When the reaction O-H* + Ge(OEt)4 → O-Ge(OEt)3* + EtOH (first ligand exchange) on α-cristobalite SiO$_2$(101) slab with 4.9 single Si–OH groups per square nanometer of surface (lateral cell size 1.63 nm²) is calculated with rev-vdW-DF2//r2SCAN+rVV10 (remark: r2SCAN+rVV10 missed its lab check on barriers), the activation barrier (from the adsorbed state) is 0.80 eV and the transition-state energy (relative to the separated reactants) is -0.45 eV.

When the P knock-on in Ga1 P1 in F-43m, #216 (primary knock-on atom with 4 bonds to Ga, given 17.2 eV of kinetic energy along [0.17 -1 0.01], 48° from head-on with a bonded neighbor, aimed 1.6 Å wide of the Ga atom 4.2 Å ahead, one 144-atom simulation at 0 K) is calculated with RPBE on r2SCAN geometries (remark: not checked against measurements), the potential energy over the perfect crystal's (at the trajectory's highest frame) is 12.22 eV.

When a substitutional boron impurity at the carbon site paired with a vacant silicon site in 4H-SiC in P6$_3$mc, #186 (on the hexagonal C and hexagonal Si sites, net moment 0 μB at charge +1 and 1 μB at charge 0) is calculated with HSE06 (remark: one charge is never the lowest (negative U); the same atoms are lower as another defect; the spin is unsure; it has rearranged away from the named sites; such values missed their lab check), the emission width at 0 K (hole capture at charge 0) is 0.39 eV.

When the etch step Br2(g) → Br (held as an anion, near the surface but with no covalent bond to it) + Br (on a further Si and a further Si), with the surface's Si-Si parted (the first reaction of Br2 near the Si-Si back bond of (*Si)2(*SiH)SiBr) on H-Si(100) surface (2×1, 1 H on each dimer atom) (1.18 nm² slab model) is calculated with r2SCAN+rVV10, the Br-Br distance at the transition state (a bond that the reaction breaks) is 2.63 Å.

When a C atom (bonded to H and 2 C; one of 2 alike) of intact adsorbed (1,5-cyclooctadiene)(ethylcyclopentadienyl)iridium on adsorbate-free Ir(111) (surface coverage 0.63 nm⁻²) is calculated with PBEsol ΔSCF on r2SCAN+rVV10 geometries (remark: its lab check passed, but had no case like this; partly dissociated, with a bond stretched by over 18%; a charge-transfer final state, so the main line may lie higher), the core-level C 1s binding energy (from the Fermi level, calibrated to one measured line) is 283.57 eV.

We ran r2SCAN on a Ga atom (bonded to 5 O at 1.85 to 2.07 Å) in amorphous Ga-Zn oxide (Ga:Zn = 2:1) (defect-free, quenched sample 3) (remark: such values missed their lab check; a learned potential made the glass) and found that its quadrupole coupling C_Q of ⁷¹Ga is 19.3 MHz and its field-gradient asymmetry η is 0.37.

When calcium and silicon co-doped GaN, hexagonal BN-like polymorph with planarity enforced, 8.33% and 8.33% of cation sites respectively (Ga$_{40}$Ca$_4$Si$_4$N$_{48}$ SQS supercell, one configuration, coherent with wurtzite (0001) at -2% biaxial strain) is calculated with r2SCAN+rVV10 (remark: not checked against measurements), the lattice constant a is 3.137 Å and the lattice constant c is 5.511 Å.

When an In atom (bonded to 6 O; 3.57 Å from the defect) at an O vacancy holding one H (charge -1; as H on metal; the missing O was bonded to 1 In, 1 Ga and 1 Zn; nearest metals In at 1.7 Å, Ga at 1.8 Å, Ga at 2.7 Å, Ga at 3.1 Å and In at 3.7 Å) in amorphous multicomponent oxide with In, Ga and Zn cations in a mole ratio of 3:2:1 is calculated with r2SCAN (remark: not checked against measurements; a learned potential made the glass; metals trap two of the electrons, and in HSE06 such forms are almost never as stable as charge +1; includes a lasting rearrangement of the glass; without the cell's charged background, about 0.2 eV higher per unit of positive charge; with the core hole its sign may differ), the initial-state In 1s binding-energy shift (relative to its element's mean in the defect-free film) is 0.07 eV and the initial-state In 1s binding-energy shift (relative to the same atom without the defect) is 0.06 eV.

We ran PBE0-D3(BJ)/SMD//B3LYP-D4 on the wet-etch step in which H$_3$PO$_4$ in water breaks the Si-O bond of the SiO$_2$ cluster model SiF$_3$-OSiH$_3$ (associative pathway, 2 additional explicit waters, etchant concentration 1 mol/L) (remark: this method missed its lab check) and found that its Gibbs energy of the reactant complex relative to the separated reactants (25 °C) is 26.1 kJ/mol, its Gibbs energy of the first intermediate relative to the separated reactants (adduct, 25 °C) is 12.6 kJ/mol, its Gibbs energy of the second transition state relative to the separated reactants (Si-O forms, 25 °C) is 47.8 kJ/mol, its Gibbs energy of the second intermediate relative to the separated reactants (adduct, 25 °C) is 28.0 kJ/mol, its Gibbs energy of the third intermediate relative to the separated reactants (adduct, 25 °C) is 29.3 kJ/mol and its Gibbs energy of the fourth transition state relative to the separated reactants (H transfer, 25 °C) is 45.3 kJ/mol.

We ran HSE06 on r2SCAN geometries on an interstitial Pt impurity in hydrogenated silicon carbonitride dielectric (amorphous SiCN:H, [H] = 39 at.%) (charge q = 0, average of all cells) (remark: not checked against measurements; the glass is a bond-switching model; a lower path may be missing) and found that its barrier to migrate 10 Å from its lowest site is 2.98 eV.

We ran r2SCAN on r2SCAN+rVV10 geometries on a Mg atom (in C5H5Mg; bonded to 5 C, and to 3 O of the surface) of the adsorbed product of the step O-H* + MgCp2 → O-Mg(C5H5)* + CpH on hydroxylated monoclinic (-111) HfO$_2$ with surface densities of 2.3 × 10¹⁴ cm⁻² terminal OH, 2.3 × 10¹⁴ cm⁻² bridging OH and 2.3 × 10¹⁴ cm⁻² H$_2$O (surface coverage 0.76 nm⁻²) (remark: the product may have lower forms) and found that its Bader charge of Mg (ground state) is 1.68 e, its Bader charge of Mg (with the core hole, counting its charge) is 2.25 e and its adsorbate's gain of Bader electrons with the core hole (which overstates the charge transfer) is 0.24.

We ran HSE06 on N_O near the SiO$_2$/Al$_{0.25}$Ga$_{0.75}$N polar-face interfaces (5.6 Å into a-SiO$_2$ from interface 1, where SiO$_2$ meets the metal-polar (0001) face of Al$_{0.25}$Ga$_{0.75}$N, site with 2 bonds to Si) (remark: one site in one model; shallow levels aren't counted) and found that its stable charge with the Fermi level at the VBM of Al0.25Ga0.75N is 1 e and its stable charge with the Fermi level at the CBM of Al0.25Ga0.75N is -1 e.

When vacancy-mediated rhodium diffusion in Al1 Ir1 in Pm-3m, #221 (Ir-site substitutional–vacancy pair, vacancy also on the Ir site) is calculated with PBEsol on r2SCAN geometries (remark: the same calculation in r2SCAN missed its lab check; an upper bound), the activation energy of diffusion at a fixed vacancy concentration is 4.83 eV.

When the product adduct in the gas-phase ligand-exchange reaction of WH$_3$Cl$_3$ with AlH$_3$ to give WH$_4$Cl$_2$ and AlH$_2$Cl (in the singlet electronic state) is calculated with r2SCAN-D4//ωB97X-D3(BJ) (remark: not checked against measurements), the enthalpy at 298 K relative to the separated reactants is -227.3 kJ/mol.

We ran HISS + one-dimensional multiphonon theory with HSE06 coupling on a substitutional osmium impurity at the titanium site in rutile TiO$_2$ (M$_{tot}$ = 1 μ_B at q = -1, M$_{tot}$ = 0 μ_B at q = -2) (remark: the spin is unsure; a lower electronic state was found; depends on the cell's size; other routes probably dominate; such values missed their lab check badly, and real capture can be far faster) and found that its direct multiphonon capture cross-section at 300 K (electron capture at charge -1) is 3e-18 cm².

When one impact of a neutral 25 eV Ar atom on bare MgO(100) (incident along the normal, aimed at a point 0.1 Å from the middle of the widest gap between the top atoms, on a line that passes 1.40 Å from O at the top and 1.45 Å from Mg at the top, slab at 0 K) is calculated with r2SCAN molecular dynamics (remark: one trajectory, not a mean), the greatest depth of the Ar (below the host's highest atom, negative above it) is 0.04 Å, the closest approach of the projectile to any Mg atom is 1.80 Å and the closest approach of the projectile to any O atom is 1.89 Å.

When an ordered monolayer of the thiol C10H5F17S (R-SH → RS* + H*, R = 1H,1H,2H,2H-perfluorodecyl, H* on a surface anion) on pristine (001) facet of monoclinic-phase ZrO$_2$ (1.86 molecules per square nanometre, with 1 in the computational cell) is calculated with r2SCAN+rVV10 on rev-vdW-DF2 geometries (remark: not checked against measurements; the surface may rebuild to a lower form), the reaction energy per molecule (from the uncoated surface and the gas, negative if favourable) is -2.65 eV.

When a substitutional iron impurity at the hafnium site in ordered Hf$_{0.5}$Zr$_{0.5}$O$_2$ in Pc, #7 (spin-polarized, total moment 4 μB at charge state +2 and 5 μB at charge state +1, not the lowest-energy structure but a metastable one at charge state +1) is calculated with r2SCAN (remark: the same atoms are lower as another defect; a lower electronic state was found; the host also self-traps holes; from an extrapolated curve; such barriers missed their lab check, and real ones can be far lower), the Marcus capture barrier (hole capture at charge +1) is 0.08 eV.

When the reaction HBr(g) → HBr(surface, split or whole) on initially adsorbate-free monoclinic WO$_3$(001) after uptake of 0.9 HBr per nm² (A = 1.08 nm² per surface cell) is calculated with HSE06//r2SCAN+rVV10 (remark: not checked against measurements), the mean reaction energy (from zero up to this coverage) is -0.29 eV.

When the aqueous species Sn(H$_3$SiO$_4$)(OH)$_4$(H$_2$O)⁻ (octahedral, singlet, ligand bound by 1 O, protonated at O ×3; ligand, in any protonation state: silicate) is calculated with ωB97M-V/SMD//B3LYP-D4 with 12 explicit outer waters, the total intrinsic atomic orbital charge on the outer waters is -0.24 e.

We ran HSE06 on r2SCAN+rVV10 geometries on Zn/Sb-substituted TiO$_2$ with the α-PbO$_2$ crystal structure (2 Ti-site Zn and 4 Ti-site Sb per 12 f.u.) (most favorable arrangement found, no external stress) (remark: the same calculation in r2SCAN+rVV10 missed its lab check; these methods wrongly put other TiO2 phases below rutile; the α-PbO2-type cell's phonons weren't tested) and found that its energy relative to the rutile phase is 13.9 meV per formula unit.

When vacancy-mediated osmium diffusion in Al3 Sc1 in Pm-3m, #221 (Al-site substitutional–vacancy pair, vacancy also on the Al site) is calculated with PBEsol on r2SCAN geometries (remark: the same calculation in r2SCAN missed its lab check), the activation energy of diffusion at a fixed vacancy concentration is 2.30 eV.

When substitutional magnesium paired with substitutional silicon in diamond (C) (charge -1, spin 1/2, about Cs symmetry, nucleus: C with 4 C at 1.55 to 1.58 Å, 2.56 Å from the atom with the most spin, mean of 2 alike) is calculated with HSE06, the isotropic ¹³C hyperfine coupling a is 17.1 MHz, the axial ¹³C hyperfine coupling b (A∥ = a + 2b) is 1.51 MHz, the net spin on the atom (in its Voronoi cell) is 0.012 electrons, the net s spin on the atom (in its PAW sphere) is 0.002 electrons and the net p spin on the atom (in its PAW sphere) is 0.007 electrons.

We ran r2SCAN molecular dynamics on one impact of a neutral 50 eV Ar atom on a-Si$_3$N$_4$ with F and NH (rearranged structure) (incident at 75° from the normal, on a line that passes 1.95 Å from F 0.4 Å below the top and 1.99 Å from H 0.7 Å above the top, slab at 0 K, depths below the host's highest atom, negative above it) (remark: one trajectory, not a mean; a learned potential made the glass) and found that its kinetic energy of the slab (at 168.6 fs) is 2.55 eV and its kinetic energy of the slab (at 249.6 fs) is 1.62 eV.